Calculated properties

compound & space group & case & functional & remark & result \\
\hline
TeO3 & - & N_O in a sheet, sublattice concentration 1/24 & HSE & - & electron affinity 6.55 eV \\
tetragonal Cs2MgI4 & I4/mmm & neutral V_Cs, 35-site supercell, all Δμ = 0 relative to the elemental phases & GGA-PBEsol & - & formation energy 4.19 eV \\
orthorhombic NbVO5 & Pnma & Ta_V, sublattice concentration 1/4 & HSE & doubtful: it includes the strain energy of another functional's geometry & substitution energy -1.10 eV \\
rhombohedral In4AlN2As3(11-20) slab & R3m & 7.8 Å thick & GGA-PBEsol & - & theoretical band gap 0.48 eV \\
MoPt2-type WPt2 & - & Y_Pt, sublattice concentration 1/18 & GGA-PBEsol & - & substitution energy 1.87 eV \\
YbNbO4 & I41/amd & - & MACE-MPA-0 (machine-learned potential) & - & volume 15.5 Å³/atom \\
rhombohedral In2Ga2BAs5 & R3m & - & r²SCAN & - & lattice constant a 4.020 Å; lattice constant c 49.82 Å \\
ZnPS3 & - & Ag_Zn in a sheet, sublattice concentration 1/6 & HSE & - & theoretical widest gap near the Fermi level 3.090 eV; theoretical gap between filled and empty levels 0.000 eV \\